Simulation summary

SiCl3I* → SiCl3* + I* on Co/Si-terminated CoSi2(110) | harmonic transition-state theory on RPBE//rev-vdW-DF2 (remark: the reactant is unbound in this method, so this means little) | log10 of the forward rate constant in s⁻¹ (200 °C) 6.1 | log10 of the forward rate constant in s⁻¹ (300 °C) 7.2 | log10 of the forward rate constant in s⁻¹ (400 °C) 8.0
surface reaction SiH3Br* → SiH3* + Br* over ZrSi2(021), Si-terminated, axes c < a < b | harmonic transition-state theory on optB88-vdW//rev-vdW-DF2 (remark: the same calculation in rev-vdW-DF2 missed its lab check on barriers) | log10 of the forward rate constant in s⁻¹ (200 °C) 10.5 | log10 of the forward rate constant in s⁻¹ (300 °C) 10.7 | log10 of the forward rate constant in s⁻¹ (400 °C) 10.9 | log10 of the backward rate constant in s⁻¹ (300 °C, per site at unit coverages) -2.9 | log10 of the reaction probability per collision from the gas (300 °C) -0.9
the reaction CH2CN* → CHCN* + H* on Ni/Si-terminated NiSi(010) (axes b < a < c) | harmonic transition-state theory on RPBE//rev-vdW-DF2 | log10 of the forward rate constant in s⁻¹ (200 °C) 3.3 | log10 of the forward rate constant in s⁻¹ (300 °C) 5.2 | log10 of the forward rate constant in s⁻¹ (400 °C) 6.5 | log10 of the backward rate constant in s⁻¹ (300 °C, per site at unit coverages) 6.5
step Mo(C6H6)2* → Mo(cyclo[CCHCHCHCHCH])(C6H6)* + H* on Mo(321) at a C6H6 precoverage of 1.2 × 10¹⁴ cm⁻², lateral cell area: 1.67 nm² | harmonic transition-state theory on r2SCAN+rVV10//rev-vdW-DF2 (remark: the same calculation in rev-vdW-DF2 missed its lab check on clean surfaces' barriers; an adsorbate's ring lies on the surface, and has nearly left its metal; DFT didn't follow the whole path; may be too fast, as any rise to the separated fragments isn't counted) | log10 of the forward rate constant in s⁻¹ (200 °C) 10.8 | log10 of the forward rate constant in s⁻¹ (300 °C) 11.1 | log10 of the forward rate constant in s⁻¹ (400 °C) 11.4
the reaction Ru(Me-amd)* → Ru(CH3NC(CH3)NCH2)* + H* on Al/Ru-terminated RuAl(110), Me-amd: N,N'-dimethylacetamidinate | harmonic transition-state theory on optB88-vdW//rev-vdW-DF2 (remark: the same calculation in rev-vdW-DF2 missed its lab check on barriers) | log10 of the forward rate constant in s⁻¹ (200 °C) 5.3 | log10 of the forward rate constant in s⁻¹ (300 °C) 6.2 | log10 of the forward rate constant in s⁻¹ (400 °C) 6.8 | log10 of the backward rate constant in s⁻¹ (300 °C, per site at unit coverages) 4.3
decomposition of surface-bound Si3H8 to surface-bound SiH3SiHSiH3 and H on Si-terminated MnP-type RhSi(011) (b < a < c) bearing a F precoverage of 10.1 per nm², lateral cell area: 1.58 nm² | harmonic transition-state theory on rev-vdW-DF2 (remark: this method missed its lab check on clean surfaces' barriers; the surface itself rearranges; the layer rearranges into a lower form than its reference; the layer has a lower arrangement that the search missed; counts from the reactant's rearranged layer; the top may be too high, as its layer is in a higher form than the reactant's; may include a further rebuilding of the surface; DFT didn't follow the whole path) | log10 of the forward rate constant in s⁻¹ (200 °C) 11.2 | log10 of the forward rate constant in s⁻¹ (300 °C) 11.5 | log10 of the forward rate constant in s⁻¹ (400 °C) 11.7
bond scission of adsorbed NHN that gives NH* and N* on platinum (111) | harmonic transition-state theory on rev-vdW-DF2 (remark: this method missed its lab check on barriers) | log10 of the forward rate constant in s⁻¹ (200 °C) -5.9 | log10 of the forward rate constant in s⁻¹ (300 °C) -2.7 | log10 of the forward rate constant in s⁻¹ (400 °C) -0.3 | log10 of the backward rate constant in s⁻¹ (300 °C, per site at unit coverages) -8.4
bond scission in Rh(CH2CHCH2)(CO)2* to give Rh(CH2CHCH2)(CO)* and CO* on Rh(111) with a pre-existing CH2CHCH2 adlayer of density 2.0 nm⁻², lateral cell area: 1.01 nm² | harmonic transition-state theory on optB88-vdW//rev-vdW-DF2 (remark: the same calculation in rev-vdW-DF2 missed its lab check on clean surfaces' barriers; no saddle, as the path falls straight to the products; may be too fast, as any rise to the separated fragments isn't counted) | log10 of the forward rate constant in s⁻¹ (200 °C) 13.0 | log10 of the forward rate constant in s⁻¹ (300 °C) 12.9 | log10 of the forward rate constant in s⁻¹ (400 °C) 12.8 | log10 of the reaction probability per collision from the gas (300 °C, if the layer doesn't block it) 0.0
reaction Ir(MeCp)(cod)* → Ir(MeCp)* + cod* on Ir(211) precovered with 7.7 O per nm², 1.82 nm² cell, cod: 1,5-cyclooctadiene | harmonic transition-state theory on rev-vdW-DF2 (remark: this method missed its lab check on clean surfaces' barriers; an adsorbed state may be short-lived; DFT didn't follow the whole path; may be too fast, as any rise to the separated fragments isn't counted) | log10 of the forward rate constant in s⁻¹ (200 °C) 0.5 | log10 of the forward rate constant in s⁻¹ (300 °C) 2.8 | log10 of the forward rate constant in s⁻¹ (400 °C) 4.3
the reaction Zr(CH3)2* → Zr(CH3)* + CH3* on Al-terminated D023-ZrAl3(110) | harmonic transition-state theory on rev-vdW-DF2 (remark: this method missed its lab check on barriers; the saddle has no imaginary mode on a rigid slab) | log10 of the forward rate constant in s⁻¹ (200 °C) 4.1 | log10 of the forward rate constant in s⁻¹ (300 °C) 6.0 | log10 of the forward rate constant in s⁻¹ (400 °C) 7.3 | log10 of the backward rate constant in s⁻¹ (300 °C, per site at unit coverages) 7.7
Hf(NH3)F2* → Hf(NH2)F2* + H* on Hf/N-terminated HfN(100) | harmonic transition-state theory on RPBE//rev-vdW-DF2 (remark: the barrier may be too low, as DFT didn't follow the whole path) | log10 of the forward rate constant in s⁻¹ (200 °C) 6.9 | log10 of the forward rate constant in s⁻¹ (300 °C) 7.7 | log10 of the forward rate constant in s⁻¹ (400 °C) 8.4 | log10 of the backward rate constant in s⁻¹ (300 °C, per site at unit coverages) -1.8
reaction Sc(N(CH3)2)3* → Sc(CH3NCH2)(N(CH3)2)2* + H* on Al/Sc-terminated Al3Sc(111) precovered with 5.4 C2H5 per nm², lateral cell area: 2.03 nm² | harmonic transition-state theory on optB88-vdW//rev-vdW-DF2 (remark: the same calculation in rev-vdW-DF2 missed its lab check on clean surfaces' barriers; the barrier may be too high, as the path starts above the reactants' lowest state; may be too fast, as any rise to the separated fragments isn't counted) | log10 of the forward rate constant in s⁻¹ (200 °C) 0.6 | log10 of the forward rate constant in s⁻¹ (300 °C) 2.6 | log10 of the forward rate constant in s⁻¹ (400 °C) 4.1 | log10 of the reaction probability per collision from the gas (300 °C, if the layer doesn't block it) -4.8
Cl atom transfer from adsorbed Al(C2H5)2Cl to the Al-terminated NiAl(100) surface, leaving Al(C2H5)2* | harmonic transition-state theory on optB88-vdW//rev-vdW-DF2 (remark: the same calculation in rev-vdW-DF2 missed its lab check on barriers) | log10 of the forward rate constant in s⁻¹ (200 °C) 11.2 | log10 of the forward rate constant in s⁻¹ (300 °C) 11.4 | log10 of the forward rate constant in s⁻¹ (400 °C) 11.6 | log10 of the backward rate constant in s⁻¹ (300 °C, per site at unit coverages) 9.2 | log10 of the reaction probability per collision from the gas (300 °C) 0.0
the reaction SiClCH3* → CH3* + SiCl* on Si-terminated Mo5Si3(110) | harmonic transition-state theory on r2SCAN+rVV10//rev-vdW-DF2 (remark: the same calculation in rev-vdW-DF2 missed its lab check on barriers) | log10 of the forward rate constant in s⁻¹ (200 °C) -4.4 | log10 of the forward rate constant in s⁻¹ (300 °C) -1.4 | log10 of the forward rate constant in s⁻¹ (400 °C) 0.7 | log10 of the backward rate constant in s⁻¹ (300 °C, per site at unit coverages) 1.4
elementary step CH3CH2OH* → CH2CH2OH* + H* on O-covered Ru(0001) with 9.8 preadsorbed O atoms per nm², lateral cell area: 1.02 nm² | harmonic transition-state theory on rev-vdW-DF2 (remark: this method missed its lab check on clean surfaces' barriers) | log10 of the forward rate constant in s⁻¹ (200 °C) 3.0 | log10 of the forward rate constant in s⁻¹ (300 °C) 4.5 | log10 of the forward rate constant in s⁻¹ (400 °C) 5.6 | log10 of the backward rate constant in s⁻¹ (300 °C, per site at unit coverages) 10.5
splitting of surface-bound CH3CHCH2 into surface-bound CH3CHCH and one hydrogen adatom on the silicon/titanium-terminated (131) face of C54 TiSi2 (a-axis shortest, c-axis longest) | harmonic transition-state theory on RPBE//rev-vdW-DF2 | log10 of the forward rate constant in s⁻¹ (200 °C) 2.8 | log10 of the forward rate constant in s⁻¹ (300 °C) 4.6 | log10 of the forward rate constant in s⁻¹ (400 °C) 5.9 | log10 of the backward rate constant in s⁻¹ (300 °C, per site at unit coverages) 5.2 | log10 of the reaction probability per collision from the gas (300 °C) -10.1